Computed values

| crystal | case | functional | remark | decadic logarithm of the rate coefficient in s⁻¹ for reaction out of the adsorbed state at 250 °C |
|---|---|---|---|---|
| amorphous SiO2 with 4.1 OH per nm² | reaction PhPO3H2 → C6H6O3P* + H* (by O-H scission, opening one of the surface's Si-O bonds; PhPO3H2 = phenylphosphonic acid), 1.45 nm² cell, gas at 10 Pa | transition-state theory on ωB97M-V//r2SCAN+rVV10 | r2SCAN+rVV10 missed its lab check on sticking probabilities; one patch of a glass that a learned potential made; the slab has a lower form; with estimated vibrations | 0.0 |
| β-Si3N4(0001) surface terminated with 6.0 OH nm⁻² and 6.0 NH nm⁻² | reaction Ru(PhEt)(Et-chd) → Ru(PhEt)* + Et-chd (Ru(PhEt)(Et-chd) = (1-ethyl-1,4-cyclohexadiene)(ethylbenzene)ruthenium), 1.50 nm² cell, gas at 10 Pa | transition-state theory on optB88-vdW//r2SCAN+rVV10 | r2SCAN+rVV10 missed its lab check on sticking probabilities; a lower path may exist; from a constrained structure, not a true saddle; the slab has a lower form; with estimated vibrations | -14.4 |